{"compound": "gas-phase ion-pair formation e⁻ + Mo(NtBu)2H → Mo(NtBu)H⁻ + NtBu⁺ (rearranged) + e⁻", "method": "r2SCAN-D4//ωB97X-D3(BJ)", "remark": "not checked against measurements; a ground state's spin is unsure", "thermochemical threshold energy at 0 K [eV]": 10.07}
{"compound": "gas-phase electron-impact dissociative ionization SiBrI2 + e⁻ → I⁺ + SiBrI + 2e⁻", "method": "CCSD(T)//ωB97X-D3(BJ)", "remark": "not checked against measurements", "thermochemical threshold energy at 0 K [eV]": 11.67}
{"compound": "the gas-phase dissociative electron attachment e⁻ + Co(CO)(NO) → Co(NO)⁻ + CO", "method": "CCSD(T)//ωB97X-D3(BJ)", "remark": "not checked against measurements; some of this molecule's thresholds have a large triples correction", "thermochemical threshold energy at 0 K [eV]": 0.72}
{"compound": "dissociative ionization of gaseous SnF4(AsH3) to SnF4⁺ + AsH3 + 2e⁻ by electron impact", "method": "PBE0-D3(BJ)//ωB97X-D3(BJ)", "remark": "not checked against measurements", "thermochemical threshold energy at 0 K [eV]": 14.31}
{"compound": "dipolar dissociation (DD) channel e⁻ + GeH3Cl → Cl⁻ + [GeH3]⁺ + e⁻ (gas phase)", "method": "ωB97M-V//ωB97X-D3(BJ)", "remark": "not checked against measurements", "thermochemical threshold energy at 0 K [eV]": 8.41}
{"compound": "gas-phase DEA reaction GaClBr2 + e⁻ → GaBr2 + Cl⁻", "method": "PBE0-D3(BJ)//ωB97X-D3(BJ)", "remark": "not checked against measurements", "thermochemical threshold energy at 0 K [eV]": 0.46}
{"compound": "the gas-phase dissociative ionization e⁻ + WO2Br2 → WOBr2⁺ + O + 2 e⁻", "method": "ωB97M-V//ωB97X-D3(BJ)", "remark": "not checked against measurements", "thermochemical threshold energy at 0 K [eV]": 15.43}
{"compound": "gas-phase dissociative electron attachment e⁻ + Ti(allyl)Cl3 → TiCl3 + allyl⁻", "method": "r2SCAN-D4//ωB97X-D3(BJ)", "remark": "not checked against measurements", "thermochemical threshold energy at 0 K [eV]": 1.50}
{"compound": "C2H4⁺ + Ni(CO) + 2e⁻ fragmentation channel of gas-phase Ni(C2H4)(CO) under electron impact", "method": "PBE0-D3(BJ)//ωB97X-D3(BJ)", "remark": "not checked against measurements", "thermochemical threshold energy at 0 K [eV]": 11.94}
{"compound": "gas-phase DI channel e⁻ + GeH2(OH) → 2e⁻ + GeH(OH)⁺ + H", "method": "CCSD(T)//ωB97X-D3(BJ)", "remark": "not checked against measurements", "thermochemical threshold energy at 0 K [eV]": 10.88}
{"compound": "gas-phase dissociative electron attachment e⁻ + AsH2(NEt2) → AsH2 + NEt2⁻", "method": "CCSD(T)//ωB97X-D3(BJ)", "remark": "not checked against measurements", "thermochemical threshold energy at 0 K [eV]": 1.51}
{"compound": "gas-phase dissociative electron attachment e⁻ + SiF2(OtBu) → SiF(OtBu)⁻ + F", "method": "ωB97M-V//ωB97X-D3(BJ)", "remark": "not checked against measurements", "thermochemical threshold energy at 0 K [eV]": 4.50}
{"compound": "NH2⁺ + BF2 + 2e⁻ fragmentation channel of gas-phase BF2(NH2) under electron impact", "method": "ωB97M-V//ωB97X-D3(BJ)", "remark": "not checked against measurements", "thermochemical threshold energy at 0 K [eV]": 17.00}
{"compound": "gas-phase dissociative electron attachment e⁻ + nPrSH → C2H5 + CH2SH⁻", "system": "parent molecule: 1-propanethiol", "method": "CCSD(T)//ωB97X-D3(BJ)", "remark": "not checked against measurements", "thermochemical threshold energy at 0 K [eV]": 2.95}
{"compound": "the gas-phase dissociative ionization e⁻ + MgCl(NHMe) → MgCl + NHMe⁺ (rearranged) + 2 e⁻", "method": "PBE0-D3(BJ)//ωB97X-D3(BJ)", "remark": "not checked against measurements", "thermochemical threshold energy at 0 K [eV]": 9.00}
{"compound": "the gas-phase dissociative ionization e⁻ + YCl2(SMe) → YCl2 + SMe⁺ + 2 e⁻", "method": "B2GP-PLYP-D3(BJ)//ωB97X-D3(BJ)", "remark": "not checked against measurements", "thermochemical threshold energy at 0 K [eV]": 12.85}
{"compound": "gas-phase ion-pair formation e⁻ + Si(OMe)2(OiPr) → Si(OMe)(OiPr)⁺ + OCH3⁻ + e⁻", "method": "B2GP-PLYP-D3(BJ)//ωB97X-D3(BJ)", "remark": "not checked against measurements", "thermochemical threshold energy at 0 K [eV]": 9.58}
{"compound": "the gas-phase dissociative ionization e⁻ + SiMe3(NHSiMe3) → SiMe2(NHSiMe3)⁺ + CH3 + 2 e⁻", "method": "B2GP-PLYP-D3(BJ)//ωB97X-D3(BJ)", "remark": "not checked against measurements", "thermochemical threshold energy at 0 K [eV]": 9.21}
{"compound": "gas-phase DI channel e⁻ + CF2BrCF2Br → 2e⁻ + CF2BrCF2⁺ + Br", "system": "parent molecule: 1,2-dibromotetrafluoroethane", "method": "ωB97M-V//ωB97X-D3(BJ)", "thermochemical threshold energy at 0 K [eV]": 11.52}
{"compound": "gas-phase dissociative ionization e⁻ + Hf(NMe2)3(OEt) → Hf(NMe2)3 + OEt⁺ (rearranged) + 2 e⁻", "method": "PBE0-D3(BJ)//ωB97X-D3(BJ)", "remark": "not checked against measurements", "thermochemical threshold energy at 0 K [eV]": 11.44}
{"compound": "gas-phase DEA reaction CrO2(NH2)2 + e⁻ → CrO(NH2)2 + O⁻", "method": "B2GP-PLYP-D3(BJ)//ωB97X-D3(BJ)", "remark": "not checked against measurements; the double hybrid and the other functionals disagree; a structure keeps a stray imaginary mode; spin-contaminated", "thermochemical threshold energy at 0 K [eV]": 4.93}
{"compound": "gas-phase ion-pair formation e⁻ + Hdmap → dmap⁺ (rearranged) + H⁻ + e⁻", "system": "parent molecule: 1-dimethylamino-2-propanol, dmap: 1-dimethylamino-2-propoxyl radical", "method": "B2GP-PLYP-D3(BJ)//ωB97X-D3(BJ)", "remark": "not checked against measurements", "thermochemical threshold energy at 0 K [eV]": 8.59}
{"compound": "gas-phase ion-pair formation e⁻ + Ti(OEt) → Ti⁺ + OEt⁻ + e⁻", "method": "CCSD(T)//ωB97X-D3(BJ)", "remark": "not checked against measurements; a ground state's spin is unsure", "thermochemical threshold energy at 0 K [eV]": 9.32}
{"compound": "gas-phase ion-pair formation e⁻ + RuCp(CO)2 → RuCp(CO)⁻ + CO⁺ + e⁻", "method": "ωB97M-V//ωB97X-D3(BJ)", "remark": "not checked against measurements", "thermochemical threshold energy at 0 K [eV]": 15.24}
{"compound": "the gas-phase ion-pair formation e⁻ + TaCl4(OCH2CF3) → TaCl4⁺ + OCH2CF3⁻ + e⁻", "method": "B2GP-PLYP-D3(BJ)//ωB97X-D3(BJ)", "remark": "not checked against measurements", "thermochemical threshold energy at 0 K [eV]": 8.76}
{"compound": "gas-phase dissociative electron attachment e⁻ + PMe → P + CH3⁻", "method": "PBE0-D3(BJ)//ωB97X-D3(BJ)", "remark": "not checked against measurements", "thermochemical threshold energy at 0 K [eV]": 2.89}
{"compound": "gas-phase electron-impact dissociative ionization SF3Cl + e⁻ → Cl⁺ + SF3 + 2e⁻", "method": "CCSD(T)//ωB97X-D3(BJ)", "remark": "not checked against measurements", "thermochemical threshold energy at 0 K [eV]": 15.28}
{"compound": "dissociative ionization of gaseous P(NH2)2 to P(NH2)⁺ + NH2 + 2e⁻ by electron impact", "method": "B2GP-PLYP-D3(BJ)//ωB97X-D3(BJ)", "remark": "not checked against measurements", "thermochemical threshold energy at 0 K [eV]": 10.70}
{"compound": "the gas-phase dissociative ionization e⁻ + TaO(OH) → TaO⁺ + OH + 2 e⁻", "method": "B2GP-PLYP-D3(BJ)//ωB97X-D3(BJ)", "remark": "not checked against measurements", "thermochemical threshold energy at 0 K [eV]": 12.84}
{"compound": "gas-phase dissociative electron attachment e⁻ + SnCl2(py) → SnCl(py)⁻ + Cl", "system": "py: pyridine", "method": "PBE0-D3(BJ)//ωB97X-D3(BJ)", "remark": "not checked against measurements; a ground state's spin is unsure", "thermochemical threshold energy at 0 K [eV]": 3.10}
{"compound": "gas-phase dissociative ionization e⁻ + TeEtCl → TeCl + C2H5⁺ + 2 e⁻", "method": "PBE0-D3(BJ)//ωB97X-D3(BJ)", "remark": "not checked against measurements", "thermochemical threshold energy at 0 K [eV]": 10.31}
{"compound": "the gas-phase dissociative ionization e⁻ + OsO3F2 → OsO3F⁺ + F + 2 e⁻", "method": "B2GP-PLYP-D3(BJ)//ωB97X-D3(BJ)", "remark": "not checked against measurements", "thermochemical threshold energy at 0 K [eV]": 12.43}